(10-12)-oriented AlB2-type magnesium diboride surface
functional: DFT-PBEsol
work function φ: 3.56 eV

Hf2GeTe2 (P63/mmc), (0001) surface
functional: r²SCAN+D4
work function φ: 4.86 eV

Cu3Ta2O8 (P-1), (010) surface
functional: DFT-PBEsol
work function φ: 6.07 eV

(111)-oriented CoTbGe2 surface (Cmcm), treated as non-magnetic
functional: DFT-r2SCAN
work function φ: 3.92 eV

LaSiC6 (P-1), (001) surface
functional: r²SCAN+D4
work function φ: 3.47 eV

(101)-oriented Pt2SmGe2 surface (P4/nmm)
functional: DFT-r2SCAN
work function φ: 3.45 eV

(221)-oriented CsCl-type TcTi surface
functional: DFT-r2SCAN
work function φ: 4.04 eV

Tb4Zr2N5 (P-3m1), (01-14) surface
functional: DFT-r2SCAN
work function φ: 2.40 eV

Ho5Pt4 (Pnma), (001) surface
functional: DFT-r2SCAN
work function φ: 3.00 eV

(111)-oriented AlPdLi2 surface (P42/mmc)
functional: DFT-r2SCAN
work function φ: 3.36 eV

(112)-oriented AuNiTi surface (P4/nmm), treated as non-magnetic
functional: r²SCAN+rVV10
work function φ: 3.81 eV

(001)-oriented ZrEu4N4 surface (C2/m)
functional: DFT-r2SCAN
work function φ: 2.34 eV